Calculated properties

DFT-r2SCAN gives LaPt3Al2 (P6/mmm) an average volume per atom of 18.1 Å^3/atom.

DFT-r2SCAN gives Ca2Ni6As5 (calcium nickel arsenide) (No. 139) a total magnetic moment per atom of 0.00 μB per atom.

DFT-r2SCAN gives the Sc-Co-Ga compound Sc3Co2Ga9 (No. 71) a largest atom-resolved magnetic moment of 0.96 μB, a magnetisation μ0M of 0.00 T, an absolute DOS spin polarization at EF of 0.00 % and a ferromagnetic stabilization energy relative to the lowest competing magnetic order of -24 meV per magnetic atom.

DFT-r2SCAN predicts that Pd5Ge (C2/m) has a formation enthalpy of -0.31 eV/atom.

r²SCAN+rVV10 gives inverse perovskite Ca3SnO (face: (1 0 0)) a surface energy of the most stable (100) termination of 1.13 J/m2.

DFT-r2SCAN gives the (211) surface plane of Ca2Rh3Ge5 (calcium rhodium germanide) (No. 72) a work function φ of 3.97 eV.

DFT-r2SCAN gives Y2ZnO4 (Fd-3m) a bulk modulus B of 131 GPa.

DFT-r2SCAN gives the Sr-Cu-Ga compound Sr3CuGa2 (No. 15) a shear modulus μ of 15 GPa and a Young's modulus of 40 GPa.

DFT-r2SCAN gives the Y-Ni-Cu compound Y2Ni5Cu5 (No. 47) a bulk modulus B of 147 GPa.

r²SCAN+U gives Ti2TaO6 (titanium tantalum oxide) (No. 12) a total magnetic moment per atom of 0.00 μB per atom.

DFT-r2SCAN gives the (201) surface plane of ZrNiSi (zirconium nickel silicide) (No. 62) (spin-paired calculation) a work function φ of 3.75 eV.

r²SCAN+rVV10 predicts that NaSnN (P63mc) has a bulk modulus B of 62 GPa.